{"formula": "amorphous InGaZnO4 of low density (5.24 g/cm³)", "case": "H atom (neighbours Ga at 1.61 Å (which has 3 O), Zn at 1.91 Å (2 O); nearest O at 2.81 and 2.85 Å) at an O vacancy holding two H (charge 0; as two H on metals; the missing O was bonded to 1 In, 1 Ga and 1 Zn; nearest metals Ga at 1.7 Å, Zn at 1.8 Å, In at 2.7 Å, Zn at 2.8 Å and In at 3.5 Å)", "xc": "DFT-r2SCAN", "remark": "such values missed their lab check, which had only other elements; a learned potential made the glass", "quadrupolar coupling C_Q(²H) [MHz]": 0.064, "quadrupole asymmetry parameter η": 0.32}
{"formula": "alpha-cristobalite SiO₂ (101) surface carrying 4.9 × 10¹⁴ NH₂/cm²", "case": "band of the N-H stretch of weakly hydrogen-bonded NH2 bonded to Hf and Si (one mode per cell) at the reacting site after the step N-H* + Hf(NEtMe)4 → N-Hf(NEtMe)3* + HNEtMe, computational cell 1.6 nm² in area", "xc": "r2SCAN+rVV10", "remark": "one of several forms of this termination; the product may have lower forms", "average length of the bonds undergoing the stretching vibration [Å]": 1.028, "Cartesian IFC between the bonded atoms in the bond direction [eV/Å²]": 36.7, "HB length (H...N) [Å]": 2.35}